First-principles data

r²SCAN predicts that GaTi2V2S8 (Imm2, no. 44) has a states at the Fermi level of 0.053 per eV per atom.
r²SCAN predicts that SrPd2In4 (Pnma, no. 62) has a formation energy of -0.59 eV per atom.
r²SCAN predicts that YNbAsO (P4/nmm, no. 129) has a field gradient Vzz (Y) of 6.06 ×10²¹ V/m², a field gradient's asymmetry (Y) of 0.00, a field gradient Vzz (Nb) of 4.50 ×10²¹ V/m², a field gradient's asymmetry (Nb) of 0.00, a quadrupole coupling size (Nb) of 34.8 MHz and a highest NQR line (Nb) of 5.80 MHz.
r²SCAN+U+rVV10 predicts that RbTiSnCl6 (C2, no. 5) has an electron mass (at 5° from a) of 7.3 m_e and an electron mass (at 5° from the normal to the ab plane) of 22 m_e.